Simulation summary

PBEsol (partly with r2SCAN force constants) + T-matrix and Boltzmann transport gives Ni incorporated on the Si sublattice in zinc-blende SiC (defects of charge +2 at 1 × 10²⁰ cm⁻³, no scattering by free electrons or holes) (remark: the same calculation in r2SCAN missed its lab check on dopants that give free carriers; the defect's scattering is probably a little low; may not be converged in the phonon mesh; from a small supercell, whose images affect the defect strongly) a reduction of the lattice thermal conductivity at 300 K of 53 % and an added thermal resistivity at 300 K of 2.3 m K/kW.